Simulation summary

RbBr2 in C2/m
functional: B1WC
calculated band gap: 2.87 eV